Computed values

Within r2SCAN+D3(BJ), BiCl [C2/m, #12] is found to have a harmonic mean of the directional hole effective masses of 0.321 m_0.
Within DFT-PBE, Ta₃Mn₂Ga₆ [Pmmn, #59] is found to have a maximum site-projected spin moment of 2.280 μB.
Within PBE+U, K₂CoTe₂O₆ [C2/m, #12] is found to have a computed k-mesh bandgap (can be wider than the actual bandgap, values under 0.1 eV given as 0) of 3.07 eV.
Within r2SCAN+rVV10, Ta₂O₅ [Pbam, #55] (remark: doubtful: it includes the strain energy of another functional's geometry) is found to have a ΔE_f of -2.99 eV per atom. Measurements on Ta2O5 (phase not stated) find a formation enthalpy of -2090 kJ/mol (298 K).
InGa₃As₃Bi [Amm2, #38] was studied in DFT (r2SCAN), where its computed electronic band gap equals 0.00 eV.
Ga₃P₂As [I-4m2, #119] was studied in DFT (r2SCAN), where its volume equals 21.0 A^3/atom.
Within DFT (r2SCAN), Li₂Hf₂MnF₁₄ [C2/m, #12] is found to have a maximum site-projected spin moment of 3.120 μB.
Ge₃N₄ [P31c, #159] (under uniaxial strain of +2% in the [0001] direction) was studied in PET-OMat-S+D3(BJ) (machine-learned potential), where its volume equals 12.7 A^3/atom.
AlCu [Pm-3m, #221] was studied in PBE+D3(BJ) (remark: doubtful: it includes the strain energy of another functional's geometry), where its relative energy vs. the C2/m polymorph equals 47.01 meV/atom.
Within PBE+D3(BJ), Al₃B₅Sb₈ [P3m1, #156] is found to have a volume of 20.3 A^3/atom.
Within DFT-PBEsol, WTi₃O₈ [C222, #21] (-1.5% equibiaxial strain in (010)) (remark: doubtful: the average over energy may be far from the value at the Fermi level itself, and can even change the other way) is found to have a D(E) averaged from about 0.4 eV below to about 0.4 eV above E_F of 0.508 states/eV per atom and a DOS spin polarization near E_F of 42.87 %.
A 2D sheet of PdNb₂S₆ (isotropic in-plane strain of +2%) was studied in DFT-PBE, where its D(E) averaged from about 0.2 eV below to about 0.2 eV above E_F equals 0.147 states/eV per atom.
Within DFT-PBE, Ti₆AlSiC₄ [P-6m2, #187] is found to have a D(E) averaged from about 0.4 eV below to about 0.4 eV above E_F of 0.316 states/eV per atom.
AgAl₃ [P4/mmm, #123] (-2% equibiaxial strain in (001)) was studied in EAM (force field) (remark: without LO-TO splitting), where its ω_max(Γ) equals 285 cm⁻¹.
BiSbSe₃ [R3m, #160] was studied in PET-OMat-S+D3(BJ) (machine-learned potential), where its elastic stiffness coefficient c44 equals 22.01 GPa and its VRH Poisson's ratio equals 0.288.
Al2PAs [R3m] (+1.5% uniaxial strain along [0001]) was studied in GFN1-xTB (tight binding), where its volume equals 21.6 A^3/atom.